Computed values

With DFT (r2SCAN), we obtain for Cu2Zn5Ga12 (C2/m) an electrons per atom (filled shells, Ga 4p) of 2.3 and a band centre from the Fermi level (filled shells, Ga 4p) of -3.95 eV.
Calculations on Y5Si2Se2 (Cmce) with DFT (r2SCAN) yield an electrons per atom (filled shells, Y 4d) of 2.2, a band centre from the Fermi level (filled shells, Y 4d) of -2.49 eV, an electrons per atom (filled shells, Si 3p) of 3.1, a band centre from the Fermi level (filled shells, Si 3p) of -2.57 eV, an electrons per atom (filled shells, Se 4p) of 4.6 and a band centre from the Fermi level (filled shells, Se 4p) of -4.86 eV.
Calculations on ScZrCo2 (P4/mmm) with DFT (r2SCAN) yield an electrons per atom (filled shells, Sc 3d) of 1.9, a band centre from the Fermi level (filled shells, Sc 3d) of -1.84 eV, an electrons per atom (filled shells, Zr 4d) of 3.2, a band centre from the Fermi level (filled shells, Zr 4d) of -2.41 eV, an electrons per atom (filled shells, Co 3d) of 7.8 and a band centre from the Fermi level (filled shells, Co 3d) of -2.08 eV.
With r2SCAN+U, we obtain for Rb3Zn2NiF9 (P-3m1) an electrons per atom (filled shells, F 2p) of 5.8 and a band centre from the valence band top (filled shells, F 2p) of -2.54 eV.
Calculations on Mg5MnAu6 (Immm) with DFT (r2SCAN) yield an electrons per atom (filled shells, Mn 3d) of 5.5, a band centre from the Fermi level (filled shells, Mn 3d) of -3.60 eV, an electrons per atom (filled shells, Au 5d) of 9.8 and a band centre from the Fermi level (filled shells, Au 5d) of -5.09 eV.
With DFT (r2SCAN), we obtain for RbGa7 (R-3m) an electrons per atom (filled shells, Rb 4p) of 6.0, a band centre from the Fermi level (filled shells, Rb 4p) of -12.87 eV, an electrons per atom (filled shells, Ga 4s) of 1.1, a band centre from the Fermi level (filled shells, Ga 4s) of -6.74 eV, an electrons per atom (filled shells, Ga 4p) of 2.1 and a band centre from the Fermi level (filled shells, Ga 4p) of -3.92 eV.
Calculations on A-site-ordered perovskite GdCu3Fe4O12 with r2SCAN+U yield an electrons per atom (filled shells, Fe 3d) of 5.6, a band centre from the valence band top (filled shells, Fe 3d) of -5.51 eV, an electrons per atom (filled shells, O 2p) of 5.0 and a band centre from the valence band top (filled shells, O 2p) of -2.98 eV.
Calculations on Ag4MnTe4 (I-42m) with r2SCAN+rVV10 yield an electrons per atom (filled shells, Ag 4d) of 9.8, a band centre from the Fermi level (filled shells, Ag 4d) of -4.22 eV, an electrons per atom (filled shells, Mn 3d) of 5.5, a band centre from the Fermi level (filled shells, Mn 3d) of -3.14 eV, an electrons per atom (filled shells, Te 5s) of 1.8 and a band centre from the Fermi level (filled shells, Te 5s) of -11.24 eV.
With r2SCAN+rVV10, we obtain for Hf2SbTe2 (R-3m) an electrons per atom (filled shells, Hf 5d) of 3.0, an electrons per atom (filled shells, Sb 5s) of 1.5, a band centre from the Fermi level (filled shells, Sb 5s) of -10.66 eV, an electrons per atom (filled shells, Sb 5p) of 3.8, a band centre from the Fermi level (filled shells, Sb 5p) of -3.96 eV and an electrons per atom (filled shells, Te 5s) of 1.8.
With DFT (r2SCAN), we obtain for Ba6Ca (R-3m) an electrons per atom (filled shells, Ba 5p) of 6.0 and a band centre from the Fermi level (filled shells, Ba 5p) of -14.66 eV.
Calculations on Ti5C3As2 (R-3m) with DFT (r2SCAN) yield an electrons per atom (filled shells, Ti 3d) of 2.8, a band centre from the Fermi level (filled shells, Ti 3d) of -2.82 eV, an electrons per atom (filled shells, C 2p) of 3.4, a band centre from the Fermi level (filled shells, C 2p) of -3.39 eV, an electrons per atom (filled shells, As 4s) of 1.6 and a band centre from the Fermi level (filled shells, As 4s) of -11.39 eV.
With DFT (r2SCAN), we obtain for CuZn7 (P-6m2) an electrons per atom (filled shells, Cu 3d) of 9.8, a band centre from the Fermi level (filled shells, Cu 3d) of -3.60 eV, an electrons per atom (filled shells, Zn 3d) of 10 and a band centre from the Fermi level (filled shells, Zn 3d) of -8.12 eV.
Calculations on (O2)RuF5 (Immm) with r2SCAN+rVV10 yield an electrons per atom (filled shells, Ru 4d) of 5.3, a band centre from the Fermi level (filled shells, Ru 4d) of -5.21 eV, an electrons per atom (filled shells, O 2p) of 3.6, a band centre from the Fermi level (filled shells, O 2p) of -4.99 eV, an electrons per atom (filled shells, F 2p) of 5.4 and a band centre from the Fermi level (filled shells, F 2p) of -4.32 eV.
Calculations on NH4ScF4 (Pnma) with r2SCAN+rVV10 yield an electrons per atom (filled shells, F 2p) of 5.6 and a band centre from the valence band top (filled shells, F 2p) of -1.13 eV.
Calculations on HfFeIr4Zn2 (P4/mmm) with DFT (r2SCAN) yield an electrons per atom (filled shells, Zn 3d) of 10 and a band centre from the Fermi level (filled shells, Zn 3d) of -7.10 eV.
Calculations on Au14InAl (Amm2) with DFT (r2SCAN) yield an electrons per atom (filled shells, Al 3p) of 2.4 and a band centre from the Fermi level (filled shells, Al 3p) of -4.64 eV.